| Formula | System | Method | Remark | Result |
|---|---|---|---|---|
| substrate-free HfO₂ film with a thickness of 3 cation layers, cut parallel to the (111) plane of the polar Pca21 crystal | polar axis c, with 4 × (O replaced by 2 F) on each face per 45 Å² cell | r2SCAN+rVV10 | not checked against measurements; it may have no barrier to the lower form; only metastable | mean d(M–O_3c) at the P⁻ surface 2.03 Å; average Bader charge of O bonded to 3 cations at the negative polar face -1.24 e; mean d(M–O_4c) at the P⁻ surface 2.21 Å; average Bader charge of O bonded to 4 cations at the negative polar face -1.34 e |
| free-standing 6-cation-layer (011̄1) slab of hexagonal P-3m1 La₂O₃ | indexed on a 3.9 × 3.9 × 6.1 Å cell, at +2% biaxial strain, bare | r2SCAN+rVV10 | not checked against measurements | mean surface M–(μ_3-O) bond distance 2.47 Å; Bader partial charge averaged over surface oxygen atoms bridging 3 cations -1.41 e; mean surface M–(μ_4-O) bond distance 2.36 Å; Bader partial charge averaged over surface oxygen atoms bridging 4 cations -1.35 e |